When the Ba-Au-Zn compound Ba$_5$AuZn$_4$ (space group P4/mmm, tetragonal) is calculated with r2SCAN, the λ$_{dip}$ (reflectance) is 630 nm and the reflectivity at the dip is 48 %.
We ran r2SCAN on B2 W$_{0.5}$Mo$_{0.5}$ and found that its bare Drude plasma energy is 7.17 eV, its lowest plasmon energy is 12.44 eV, its solar absorptivity of the opaque material is 36 %, its visible light transmittance of a 10 nm film is 18 % and its average imaginary part of the interband relative permittivity (800–2500 nm) is 37.
We ran r2SCAN+rVV10 on Cs2ZnHfS4 (space group Fddd) and found that its hole eff. mass (a direction) is 1.2 m_e, its hole effective mass along the b axis is 2.2 m_e and its hole effective mass along the c axis is 40 m_e.
When CH$_3$N$_5$OZn (space group Pbcm, orthorhombic) is calculated with r2SCAN+rVV10, the m$_e$* is 3.10 m_e.
When C$_6$H$_7$N$_2$NaO$_6$ (space group P$\bar{1}$, triclinic) is calculated with r2SCAN+rVV10 shifted to the HSE06 gap, the refractive index n at 33° from [010] (λ = 589 nm) is 1.50, the 589 nm refractive index for polarization 54° off the c-axis is 1.74 and the index of refraction at 589 nm along a principal axis tilted 7° from a is 1.79.
When Cu$_2$O (copper oxide) (space group Imma, orthorhombic) is calculated with r2SCAN, the average net Bader charge per Cu atom is 0.57 e and the average net Bader charge per O atom is -1.14 e.
When LiBeBO3 (space group P-1) is calculated with r2SCAN shifted to the HSE06 gap, the 589 nm refractive index for polarization 8° off the c-axis is 1.57, the index of refraction at 589 nm along a principal axis tilted 27° from a is 1.62 and the refractive index n at 43° from [010] (λ = 589 nm) is 1.63.
When the Cu-Zn-Sn compound Cu$_4$ZnSn (space group F$\bar{4}$3m, cubic) is calculated with r2SCAN, the ΔE$_f$ is 0.03 eV per atom.